Formula; Symmetry; System; Theory; Remark; Anisotropic ¹⁹³Ir hyperfine constant b (A∥ = a + 2b) [MHz]
α-Al₂O₃; -; iridium-on-aluminum substitution, charge +2, spin 1, about C1 symmetry, nucleus: Ir with 6 O at 1.87 to 1.98 Å, part of the defect and with the most spin; PBEsol on HSE06 geometries; "transition-metal guests' couplings missed their lab check; the orbital term is left out, and may be large; the isotropic part lacks core polarization"; 9.86
bixbyite In₂O₃; Ia3̄; iridium-on-indium substitution, charge +2, spin 1, on the In site with 6 O at a mean 2.18 Å, about Ci symmetry, nucleus: Ir with 6 O at 1.90 to 2.02 Å, part of the defect and with the most spin; DD-PBE0 on HSE06 geometries; "transition-metal guests' couplings missed their lab check; the orbital term is left out, and may be large; the isotropic part lacks core polarization"; 10.5